{"compound": "Li2TaNbO6", "space_group": "R3", "system": "neutral Ta vacancy, 40-atom cell, from the pure elements", "method": "WC", "remark": "doubtful: it includes the strain energy of another functional's geometry", "E_form [eV]": 18.16}